Computed values

Calculations on the (11$\bar{2}$0) BaMgBiH surface in P3m1 (thickness t = 7.2 Å) with GGA-PBEsol yield an ionization potential of 4.21 eV.

With HSE, we obtain for Fe substituting for Mg (4-fold site) in Mg2Mo3O8 in P63mc (1 in 4) (remark: doubtful: it includes the strain energy of another functional's geometry) a substitution energy of 2.98 eV.

Calculations on a freestanding sheet of CuC$_{4}$N$_{2}$H$_{4}$Cl$_{2}$ in C2/m (N = 2 layers) with PBEsol+DMFT yield a largest lasting moment of a d shell in the paramagnet of 0.758 μB and a largest instantaneous moment of a d shell of 0.887 μB.

Calculations on Sr$_{3}$CaSc$_{2}$Ag$_{8}$Ge$_{6}$ in Fmm2 with HISS (remark: doubtful: it includes the strain energy of another functional's geometry) yield an energy of mixing from Ca2ScAg4Ge3 and Sr2ScAg4Ge3 in the P-4m2 structure of 1.855 meV/atom.

Calculations on the (1 0 0) Cs$_{2}$MnF$_{2}$Cl$_{4}$ surface in I4/mmm (thickness t = 13.8 Å) with HSE yield an ionization potential of 7.56 eV.

With HSE, we obtain for neutral interstitial O in Ca$_{2}$Pt$_{7}$GaP$_{3}$ in I$\bar{4}$m2 (cell size N$_{atoms}$ = 26) a density of states within about 0.4 eV of the Fermi level of 0.262 states/eV per atom.

Calculations on a neutral Y-on-Al antisite in YZn$_{2}$Al$_{2}$ in I4/mmm (25-atom simulation cell, with respect to the elemental phases) with HSE (remark: doubtful: it includes the strain energy of another functional's geometry) yield a formation energy of 2.37 eV.

With MS0, we obtain for a freestanding sheet of InGa$_{3}$Te$_{2}$Se$_{2}$ in Cm (N = 2 layers) (remark: doubtful) an electron affinity of 4.65 eV.

Calculations on the (0 0 1) Ir$_{2}$Si surface in Pnma (thickness t = 15.3 Å) with optB86b-vdW yield a work function of 5.23 eV.

With rMS-RPBEl, we obtain for C substituting for N in Hf2InN in R-3m (1 in 7) a density of states within about 0.4 eV of the Fermi level of 0.360 states/eV per atom.

With r²SCAN, we obtain for a neutral vacancy on the Ba sublattice (site 1 of 2) in NaBa$_{3}$Ta$_{2}$O$_{9}$ in P$\bar{3}$m1 (cell size N$_{atoms}$ = 30) (remark: doubtful: a reported test of magnetic order or of stability may not show what is said of it) a density of states within about 0.4 eV of the Fermi level of 0.575 states/eV per atom.

Calculations on the (010) surface of PbSnSTe in Cm (6.4 Å film) with PET-OMat-S (machine-learned potential) yield a surface energy of 0.34 J/m2.

Calculations on CaPd$_{2}$GeP in Fmm2 with r²SCAN yield a volume of 17.7 Å³/atom.

With r²SCAN, we obtain for Y2ZnSnN4 in Pm a computed band gap of 0.46 eV.

Calculations on In$_{2}$Ag$_{12}$AlGa in I4/mmm with MS-PBEl yield a formation energy of -0.07 eV/atom.

Calculations on CoNi4 in I4/m with BLYP yield a computed band gap of 0.00 eV.

Calculations on KEuPdO$_{3}$ in C2/m with HSE yield a computed widest gap near the Fermi level of 2.161 eV, a computed gap between filled and empty levels of 2.161 eV and a largest spin moment on one atom of 5.973 μB.

Calculations on RbGaBr$_{6}$ in P1 with r²SCAN yield a lattice constant a of 6.409 Å, a lattice constant b of 6.836 Å and a lattice constant c of 7.435 Å.

With GGA-PBEsol, we obtain for the (1 0 0) Np$_{2}$Rh$_{2}$In surface in P4/mbm (thickness t = 7.5 Å) a magnetic moment of 1.43 μB/atom.

With DFT-LDA, we obtain for Ga-site Fe (next to 4 N) in Ga$_{2}$AlN$_{2}$P in P3m1 (sublattice concentration 1/8) a density of states within about 0.4 eV of the Fermi level of 0.208 states/eV per atom, a spin polarisation near the Fermi level of -64.87 %, a net spin moment of the cell of 4.251 μB and a largest spin moment on one atom of 3.392 μB.

Calculations on Ca$_{5}$Mg in P$\bar{6}$m2 with GGA-PBEsol yield a volume of 37.8 Å³/atom.

With GGA-PBEsol, we obtain for a neutral vacancy on the Fr sublattice in Fr$_{4}$TiSe$_{4}$ in I$\bar{4}$2m (36-atom simulation cell, with respect to the elemental phases) a formation energy of 2.89 eV.

Calculations on a (11-20) film of IrCo2Ni (about 8 Å thick, with Pt for the outermost Co) with HSE (remark: doubtful: the cells may differ in a second way, such as a distortion that only some of them made, so their differences needn't come from the stated change) yield a work function of 4.45 eV.

With HSE, we obtain for Sc$_{2}$Mn$_{3}$Zn$_{3}$Cd in Cm (remark: doubtful: the cell isn't fully relaxed) a formation energy of 0.48 eV/atom.

Calculations on the (11$\bar{2}$0) Ta$_{2}$AlC MAX phase surface in P6$_{3}$/mmc (thickness t = 7.7 Å) with r²SCAN yield a density of states within about 0.2 eV of the Fermi level of 0.589 states/eV per atom.

Calculations on a neutral vacancy on the Cl sublattice in CoCNO$_{2}$H$_{5}$Cl$_{2}$ in C2/c (cell size N$_{atoms}$ = 48) with rVV10 (remark: doubtful: the cell isn't fully relaxed) yield a net spin moment of the cell of 11 μB and a largest spin moment on one atom of 2.416 μB.

With HSEsol, we obtain for O-site P (4-fold site) in 6H-Ba$_{4}$Ta$_{2}$O$_{9}$ in P6$_{3}$/m (sublattice concentration 1/18) (remark: doubtful: differences from other cells or methods may come from unequal k-meshes, smearings or other settings) a largest spin moment on one atom of 0.510 μB.

Calculations on neutral interstitial O in HgZnSe$_{2}$ in P$\bar{4}$m2 (32-atom simulation cell, with respect to the elemental phases) with GGA-PBEsol yield a formation energy of -0.04 eV.

With HISS, we obtain for a freestanding sheet of Sc$_{2}$O$_{2}$ClBr in Pmm2 (N = 2 layers) (remark: doubtful) an electron affinity of 3.21 eV.

Calculations on Si-site As (site 2 of 3) in La$_{2}$TiIr$_{3}$Si$_{4}$ in C222 (sublattice concentration 1/12) with vdW-DF2 yield a density of states within about 0.4 eV of the Fermi level of 0.695 states/eV per atom.

Calculations on the (0 1 0) BaAg$_{5}$Ga$_{2}$ surface in Immm (thickness t = 11.3 Å) with BEEF-vdW yield a computed band gap of 0.00 eV.

With GGA-PBEsol, we obtain for a neutral Al vacancy (next to 6 Al and 6 Ti) in Ti3Mo2Al2C3 in R3m (40-atom cell, from the pure elements) a formation energy of 3.15 eV.